Computed values

Calculations on a (010)-oriented YSc₂N₃ surface (space group Immm, #71) (9.3 Å film) with PBEsol (remark: doubtful: the gap is so narrow that the bands may be crossed or inverted) yield a calculated smallest valence-to-conduction band gap at the same k-point of 0.024 eV.